Computed values

Si(100)-2×1 fully covered by F-Si-Si-F dimers, one impact of a neutral 5 eV Cl atom, incident along the normal, aimed at a point 0.1 Å from the highest Si atom, on a line that passes 0.59 Å from F 1.5 Å above the top and 0.10 Å from Si at the top, slab at 0 K, depths below the host's highest atom, negative above it; r2SCAN molecular dynamics (remark: one trajectory, not a mean); shortest projectile–atom distance in the 90.1 fs snapshot: 2.11 Å; shortest projectile–atom distance in the 118 fs snapshot: 2.09 Å; shortest projectile–atom distance in the 197.8 fs snapshot: 2.07 Å; shortest projectile–atom distance in the 239.4 fs snapshot: 2.14 Å; shortest projectile–atom distance in the 279.4 fs snapshot: 2.04 Å; shortest projectile–atom distance in the 360.5 fs snapshot: 2.09 Å
free sheet of graphene, one impact of a neutral 5 eV Cl atom, incident along the normal, aimed at a point 0.1 Å from the highest C atom, on a line that passes 0.10 Å from C at the top and 1.36 Å from C at the top, slab at 0 K, depths below the host's highest atom, negative above it; r2SCAN molecular dynamics (remark: one trajectory, not a mean); shortest projectile–atom distance in the 104.2 fs snapshot: 3.73 Å
surface-fluorinated monoclinic HfO2(-111) (F areal density 18.3 nm⁻²), one impact of a neutral 50 eV Xe atom, incident along the normal, on a line that passes 1.14 Å from F 1.0 Å above the top and 1.30 Å from Hf 0.5 Å below the top, slab at 0 K, depths below the host's highest atom, negative above it; r2SCAN molecular dynamics (remark: one trajectory, not a mean); shortest projectile–atom distance in the 1.3 fs snapshot: 3.60 Å; shortest projectile–atom distance in the 8.9 fs snapshot: 2.99 Å; shortest projectile–atom distance in the 16.5 fs snapshot: 2.42 Å; shortest projectile–atom distance in the 24.3 fs snapshot: 2.00 Å; shortest projectile–atom distance in the 32.6 fs snapshot: 2.00 Å; shortest projectile–atom distance in the 41.6 fs snapshot: 2.15 Å
rearranged form of bare β-Si3N4(0001), one impact of a neutral 15 eV Ar atom, incident along the normal, aimed at a point 0.1 Å from the highest atom, which is N, on a line that passes 0.10 Å from N at the top and 1.47 Å from Si 0.6 Å below the top, slab at 0 K, depths below the host's highest atom, negative above it; r2SCAN molecular dynamics (remark: one trajectory, not a mean); shortest projectile–atom distance in the 1.3 fs snapshot: 3.39 Å; shortest projectile–atom distance in the 8.9 fs snapshot: 2.75 Å; shortest projectile–atom distance in the 16.8 fs snapshot: 2.14 Å; shortest projectile–atom distance in the 25.9 fs snapshot: 1.82 Å; shortest projectile–atom distance in the 50.4 fs snapshot: 2.37 Å; shortest projectile–atom distance in the 92.4 fs snapshot: 2.30 Å
clean (100)-oriented aluminum surface, one impact of a neutral 50 eV Ar atom, incident along the normal, aimed at a point 0.1 Å from the highest Al atom, on a line that passes 0.10 Å from Al at the top and 1.90 Å from Al 2.1 Å below the top, slab at 0 K, depths below the host's highest atom, negative above it; r2SCAN molecular dynamics (remark: one trajectory, not a mean); shortest projectile–atom distance in the 0.8 fs snapshot: 3.87 Å; shortest projectile–atom distance in the 5 fs snapshot: 3.22 Å; shortest projectile–atom distance in the 9.2 fs snapshot: 2.57 Å; shortest projectile–atom distance in the 13.4 fs snapshot: 1.94 Å; shortest projectile–atom distance in the 18 fs snapshot: 1.39 Å; shortest projectile–atom distance in the 19.1 fs snapshot: 1.34 Å
single-layer WSe2, one impact of a neutral 25 eV Kr atom, incident along the normal, on a line that passes 0.51 Å from Se at the top and 1.48 Å from W 1.7 Å below the top, slab at 0 K, depths below the host's highest atom, negative above it; r2SCAN molecular dynamics (remark: one trajectory, not a mean); shortest projectile–atom distance in the 1.3 fs snapshot: 3.98 Å; shortest projectile–atom distance in the 9.8 fs snapshot: 3.34 Å; shortest projectile–atom distance in the 18.5 fs snapshot: 2.71 Å; shortest projectile–atom distance in the 27.4 fs snapshot: 2.12 Å; shortest projectile–atom distance in the 38.8 fs snapshot: 1.80 Å; shortest projectile–atom distance in the 41.7 fs snapshot: 1.86 Å
Si0.5Ge0.5(100)-(2×1), with one Cl on each dimer atom, one impact of a neutral 15 eV Ar atom, incident along the normal, aimed at a point 0.1 Å from the highest Si atom, on a line that passes 0.64 Å from Cl 1.9 Å above the top and 0.10 Å from Si at the top, slab at 0 K, depths below the host's highest atom, negative above it; r2SCAN molecular dynamics (remark: one trajectory, not a mean); shortest projectile–atom distance in the 1.3 fs snapshot: 3.70 Å; shortest projectile–atom distance in the 8.9 fs snapshot: 3.06 Å; shortest projectile–atom distance in the 16.6 fs snapshot: 2.44 Å; shortest projectile–atom distance in the 25 fs snapshot: 1.92 Å; shortest projectile–atom distance in the 29.2 fs snapshot: 1.83 Å; shortest projectile–atom distance in the 40.7 fs snapshot: 2.33 Å
single-layer MoS2, one impact of a neutral 50 eV Ar atom, incident at 75° from the normal, on a line that passes 1.74 Å from S at the top and 1.81 Å from S at the top, slab at 0 K, depths below the host's highest atom, negative above it; r2SCAN molecular dynamics (remark: one trajectory, not a mean); shortest projectile–atom distance in the 0.8 fs snapshot: 3.76 Å; shortest projectile–atom distance in the 5 fs snapshot: 3.48 Å; shortest projectile–atom distance in the 9.2 fs snapshot: 3.31 Å; shortest projectile–atom distance in the 13.4 fs snapshot: 3.26 Å; shortest projectile–atom distance in the 17.6 fs snapshot: 3.16 Å; shortest projectile–atom distance in the 21.8 fs snapshot: 2.85 Å